DFT results

formula	space group	system	functional	remark	result
p(2×2) asymmetric-dimer reconstruction of clean Si(100)	-	surface Si atom (bonded to 3 Si, and to O of the adsorbate; 0.5 Å below the adsorbate-free surface's top heavy atom) beside intact adsorbed H2O2, areal coverage of 0.85 per square nanometer	PBEsol ΔSCF on r2SCAN+rVV10 geometries	at best metastable, as a reacted form is lower	Si 2p3/2 core-level binding energy (CLBE, from the surface's pre-adsorption vacuum level, aligned to one measured peak) 105.20 eV; ΔBE(Si 2p3/2) vs. the substrate peak 0.86 eV
amorphous In-Ga-Zn-O (In:Ga:Zn = 1:1:2)	-	36 Zn atoms, pristine, quenched model 3	DFT-r2SCAN	not checked against measurements; a learned potential made the glass	width (standard deviation) of the distribution of initial-state 1s shifts over zinc atoms 0.30 eV; most negative Zn 1s core-level binding-energy shift from the average (initial-state approximation) -0.60 eV; highest Zn 1s binding energy shift from the atoms' average in the initial-state approximation 0.60 eV
tetragonal (P42/nmc) HfO2 with Y on 12.5% of the cation sites and compensating vacancies on 3.12% of the O sites, with the dopants clustered on neighbouring sites	-	fully relaxed Hf28Y4O62 supercell	DFT (LDA)	not checked against measurements	computed E_gap (counting any defect levels) 4.2 eV
CCHCHCHCCC* fragmentation step giving CCHCHCHC* + C2* on a CoAl(110) slab with an Al/Co mixed termination	-	-	rev-vdW-DF2	not checked against measurements; the program warned about an electronic state	ΔE_rxn (species adsorbed separately) -0.69 eV
HfO2 in the polar orthorhombic Pca2_1 structure with Al replacing 3.12% and Gd replacing 3.12% of the cations, charge-balanced by vacancies on 1.56% of the O sites	-	zero external stress, random alloy modelled by one Hf30AlGdO63 SQS	DFT-HSE06	not checked against measurements	arithmetic mean of the Voigt and Reuss bulk moduli 200 GPa; modulus of rigidity (Hill average) 104 GPa
reaction Ta((CH3)3CN)(N(CH3)2)(NH3)* → Ta((CH3)3CN)(N(CH3)2)* + NH3* on N-terminated ε-TaN(10-11)	-	-	r2SCAN+rVV10//rev-vdW-DF2	this method puts whole depositions too far uphill	ΔE_rxn (species adsorbed separately) -0.43 eV
clean molybdenum (110) surface	-	reaction [C5H14NSi]* + InMe3 → Me* + [C5H14NSi]InMe2* (InMe3 = trimethylindium) at a full inhibitor layer of (dimethylamino)trimethylsilane (bound by SiMe3(NMe2) → SiC5H14N* + ½ H2; 2.0 per nm²), 1.54 nm² surface unit cell, gas-phase pressure of 10 Pa	transition-state theory on r2SCAN+rVV10	not checked against measurements; from a constrained structure, not a true saddle; the product can fall back, so it assumes a further step that takes 1 s; with estimated vibrations	log₁₀ of the net reaction rate per surface site (s⁻¹) at 150 °C, side reactions ignored -16.2; log₁₀ of the net reaction rate per surface site (s⁻¹) at 250 °C, side reactions ignored -15.9; log₁₀ of the net reaction rate per surface site (s⁻¹) at 350 °C, side reactions ignored -15.7
interstitial F atom beneath the Ru(0001) surface	-	adsorbate density 10.5 F nm⁻² (6/cell), lowest-energy position of the weakest-bound atom for depths from 2.15 to 4.3 Å, remaining adsorbates on the surface	rev-vdW-DF2	-	maximum displacement of a substrate atom due to all F atoms in the supercell 0.60 angstrom; total strain energy of the substrate in the simulation cell, arising from all its F atoms 3.24 eV
the 180° domain wall on (010) in polar orthorhombic (Pca21) Hf0.5Zr0.5O2	-	with the tetragonal pattern reversed and the polar layers in register, which is locally Pbca, cations ordered in planes that alternate along c, at +2% biaxial strain across the polar axis	DFT-r2SCAN	not checked against measurements	σDW 36 mJ/m²; barrier for rigid one-step wall motion, O staying in its cation tetrahedron 606.3 mJ/m²; difference in polarization between the two sides of the wall, O staying in its cation tetrahedron 86.3 μC/cm²
methylated amorphous SiO2 with 2.8 Si-CH3/nm² and 1.4 OH/nm² (model of SiOCH)	-	reaction OH* + Hhfac → hfac* + H2O (Hhfac = hexafluoroacetylacetone (enol)), 1.45 nm² surface unit cell, gas-phase pressure of 10 Pa	transition-state theory on HSE06-D3(BJ)//r2SCAN+rVV10	r2SCAN+rVV10 missed its lab check on sticking probabilities; one patch of a glass that a learned potential made; the slab may have a lower form	log₁₀ of the net reaction rate per surface site (s⁻¹) at 150 °C, side reactions ignored -7.8; log₁₀ of the net reaction rate per surface site (s⁻¹) at 250 °C, side reactions ignored -6.6; log₁₀ of the net reaction rate per surface site (s⁻¹) at 350 °C, side reactions ignored -5.8; log₁₀ of the net reaction rate per surface site (s⁻¹) at 450 °C, side reactions ignored -5.2
an isolated pair of neutral Ne and Sc atoms	-	lowest electronic state found, relative to the separate atoms	scalar-relativistic ωB97M-V	not checked against measurements	two-body interaction energy at 2.6 Å separation 0.209 eV; two-body interaction energy at 2.8 Å separation 0.136 eV; two-body interaction energy at 3 Å separation 0.083 eV; two-body interaction energy at 3.25 Å separation 0.039 eV
monoclinic zirconia	P21/c	substitutional Sb impurity at the Zr site, most favourable atomic arrangement for each defect charge	DFT-HSE06	not checked against measurements	relaxation volume of the defect with charge +1, electron chemical potential at the VBM -0.1 Å^3; defect relaxation volume in charge state +1 at EF = E_CBM -0.6 Å^3; change in formation energy per unit tensile biaxial strain in the (001) plane for charge state +1 with the Fermi level at the valence band maximum 135 meV/%; first derivative of the defect formation energy with respect to tensile strain, [100] uniaxial stress, q = +1, Fermi level pinned at the top of the valence band 41 meV/%
Ta2C (tantalum hemicarbide)	P-3m1	H trapped at a vacancy of C, H adjacent to 6 Ta, relative to the defect-free crystal and gas-phase H2, pure C as reservoir for the removed C	RPBE on rescaled r2SCAN geometries	not checked against measurements	dissolution energy neglecting zero-point vibrations 2.84 eV; E_sol incl. r2SCAN ZPE 2.82 eV
cation-deficient wurtzite AlN with 4.17% of cation sites vacant to compensate Ge on 12.5% of cation sites	-	zero stress, one Al40Ge6N48 special quasirandom structure (SQS), single-domain	r2SCAN+rVV10	-	piezoelectric tensor component e33 at fixed internal coordinates -0.45 C m⁻²; e33 (internal-strain contribution) 1.91 C m⁻²; clamped-ion elastic stiffness constant c33 471 GPa
a 4-layer stack of GaSe in AbbA BccB AbbA BccB stacking	-	sites lettered from the bottom, anions in capitals	HSE06 on r2SCAN+rVV10 geometries	not checked against measurements	VB maximum at 0.08 of the Γ-to-M segment (upper vacuum level set to zero) -5.735 eV; wavefunction weight on layer 1 from the bottom at the valence band edge Ev 14 %; wavefunction weight on layer 2 from the bottom at the valence band edge Ev 36 %; wavefunction weight on layer 3 from the bottom at the valence band edge Ev 36 %; wavefunction weight on layer 4 from the bottom at the valence band edge Ev 14 %; conduction band edge at Γ with respect to the vacuum level above the slab -3.610 eV
substrate-free alpha-Ga2O3 film (R-3c corundum) with (11-20) orientation and 3 layers of cations	-	clean slab, indexed to a 5.0 × 5.0 × 13.4 Å bulk cell	r2SCAN+rVV10	this method missed its lab check; it may have no barrier to the lower form; only metastable	(d_1,2 − d_bulk)/d_bulk for cation planes numbered from the surface (mean over both sides of the slab) -0.3 %
MoOCl4 on clean NiSi(010) (Pnma setting, b the shortest axis)	-	coverage 0.89 × 10¹⁴ cm⁻², molecular state	r2SCAN+rVV10	the thin slab distorts; the surface is metastable, as it has a lower form; at best metastable, as a reacted form is lower in r2SCAN+rVV10	Bader charge on the adsorbate (net, positive for electron loss) -1.98 e; ΔΦ 0.74 eV
amorphous SiCN:H with a hydrogen content of 39 at.% (simulation cell Si36N22C28H54)	-	reaction Si-N + H2 → Si-H + H-N of one molecule with one Si-N bond, at one Si–N bond (1.79 Å) chosen for its low-lying transition state, where the attacked Si has 1 N and 3 C neighbors and the leaving N has 3 Si, at 106° and 115° to the bond	PBE0-D3(BJ) on r2SCAN+rVV10 geometries	the same calculation in r2SCAN+rVV10 missed its lab check on reaction energies; the glass is a bond-switching model	overall reaction energy from the free gas molecule and guest-free glass to the product (negative if downhill) 0.12 eV
F interstitial in a Ti3AlC(001)/monoclinic HfO2(001)/Ti3AlC(001) stack	-	in the electrode, 4.1 Å from interface 1, 7.5×10¹³ cm⁻²	DFT-r2SCAN	one site in one model; not checked against measurements	E_f(EF,electrode) relative to molecular F2 -2.46 eV
1H-TaS2 monolayer, free-standing, with one top-side S point vacancy and one Mn atom	-	-	RPBE on rev-vdW-DF2 geometries	the same calculation in r2SCAN+rVV10 missed its lab check	maximum binding energy over all sites, relative to the free atom (positive = bound) 2.58 eV; saddle-point energy for permeation relative to the free atom -0.02 eV; energy of the lowest-energy site referenced to the adatom on the pristine sheet 0.42 eV; ETS for penetration vs. adatom on the pristine sheet 2.97 eV
OH⁻-induced splitting of SiF3-OSiF3 (SiO2 model cluster) at its Si–O bond under aqueous conditions	-	explicit solvation by 3 further H2O, 1 mol dm⁻³ etchant, by an associative mechanism	ωB97M-V/SMD//B3LYP-D4	this method missed its lab check; no saddle was found, so a constrained structure stands in for it	electronic energy of transition state 1 (silicon–oxygen bond formation) referenced to the infinitely separated reactants -26.9 kJ mol⁻¹
elementary step CH2* + * → CH* + H* on Rh(111)	-	-	optB88-vdW//rev-vdW-DF2	not checked against measurements	ΔE_rxn (species adsorbed separately) -0.56 eV
surface reaction Si3H8(a) → SiH3SiH2SiH2(a) + H(a) on the Si termination of TiSi(210) (unit cell axes b < c < a)	-	-	harmonic transition-state theory on rev-vdW-DF2	this method missed its lab check on barriers; an adsorbate has partly split; it probably has a faster way to split	log₁₀ of the forward rate constant kf (s⁻¹) at 200 °C 12.0; log₁₀ of the forward rate constant kf (s⁻¹) at 300 °C 12.1; log₁₀ of the forward rate constant kf (s⁻¹) at 400 °C 12.2; lg(k_rev/s⁻¹) at 300 °C, site-normalised, unit coverages 9.3
interstitially O-doped Σ5 (210)[001] symmetric tilt GB in CsCl-type RuAl	-	2.51 at/nm² of solute	PBEsol + Landauer transport	the same calculation in r2SCAN missed its lab check on pure metals' clean boundaries; may not be converged	increase in resistance-area product over the clean boundary 0.18 fΩ m²; Sharvin-corrected specific resistance 1.88 fΩ m²; R̄ 71.6 %; conductance per area from the Landauer formula 0.3806 ×10¹⁵ S/m²
amorphous In-Ga-Zn-O (In:Ga:Zn = 3:1:2)	-	In atom (bonded to 6 O; 3.97 Å from the defect) at an O vacancy holding one H (charge -1; as H on metal; the missing O was bonded to 3 In and 1 Zn; nearest metals In at 1.7 Å, In at 2.1 Å, In at 2.5 Å, In at 2.7 Å and Zn at 3.7 Å)	LAK on r2SCAN geometries	such values missed their lab check, which had only other elements; a learned potential made the glass; it may ionize in a larger cell; metals trap two of the electrons, and in HSE06 such forms are almost never as stable as charge +1	¹¹⁵In quadrupolar coupling constant C_Q -263 MHz
zinc-blende GaAs	F-43m	Si on As's site next to interstitial H, charge 0, nearly C3v symmetry, local vibrational mode: the 6th highest of 6, shared by the defect's H and Si	DFT-r2SCAN	-	harmonic wavenumber 305 cm^-1; harmonic frequency with the defect's ²⁸Si replaced by ³⁰Si 304 cm^-1
the gas-phase dissociative electron attachment e⁻ + VO(OH)2 → VO(OH) + OH⁻	-	-	ωB97M-V//ωB97X-D3(BJ)	not checked against measurements; unsure, as CCSD(T) disagrees	thermodynamic threshold (T = 0 K) 2.86 eV
product complex for the gas-phase ligand-exchange reaction SiF4 + Zn(C2H5)2 → SiF3CH2CH3 + Zn(C2H5)F	-	multiplicity: singlet	r2SCAN-D4//ωB97X-D3(BJ)	not checked against measurements	ΔH(298 K) relative to separated reactants -21.7 kJ mol⁻¹
rock-salt magnesium oxide	-	B in an interstitial position, net charge +3 per defect, number density 1 x 10^20/cm^3, scattering by free charge carriers excluded	HSE06 (partly with r2SCAN force constants) + T-matrix and Boltzmann transport	the same calculation in r2SCAN missed its lab check on dopants that give free carriers; the defect's scattering is probably a little low	300 K lattice thermal conductivity with phonon MFPs boundary-limited to 20 nm 14.1 W m⁻¹ K⁻¹; 300 K lattice thermal conductivity with phonon MFPs boundary-limited to 100 nm 20.9 W m⁻¹ K⁻¹; 300 K lattice thermal conductivity with phonon MFPs boundary-limited to 1000 nm 28.1 W m⁻¹ K⁻¹
clean tungsten (110) surface	-	reaction MoOCl4 → MoOCl3* + Cl* at a full inhibitor layer of (dimethylamino)trimethylsilane (bound by SiMe3(NMe2) → SiC5H14N* + ½ H2; 2.0 per nm²), simulation cell cross-section 1.48 nm²	optB88-vdW//r2SCAN+rVV10	not checked against measurements; the inhibitors move aside, over an unknown barrier	ETS relative to the separated reactants -3.66 eV; reaction barrier from the adsorbed state 0.51 eV
amorphous In-Ga-Zn-O (In:Ga:Zn = 2:2:1)	-	Zn atom (bonded to 4 O; 2.61 Å from the defect) at interstitial H (charge +1; as a hydroxyl; nearest metals Ga at 2.3 Å, Ga at 2.5 Å, Zn at 2.6 Å, In at 2.7 Å and Zn at 3.2 Å)	LAK on r2SCAN geometries	such values missed their lab check; a learned potential made the glass	zinc-67 quadrupolar coupling C_Q -22.1 MHz
amorphous In-Ga-Zn-O (In:Ga:Zn = 4:2:3)	-	O atom (bonded to 1 In, 1 Ga and 2 Zn; 3.42 Å from the defect) at an O vacancy (charge +2; the missing O was bonded to 2 In and 2 Ga; nearest metals Ga at 2.3 Å, In at 2.3 Å, Ga at 2.6 Å, In at 2.6 Å and In at 3.4 Å)	HSE06 on r2SCAN geometries	such values missed their lab check; a learned potential made the glass; the sign means little, as η is near 1	¹⁷O QCC (C_Q) 2.29 MHz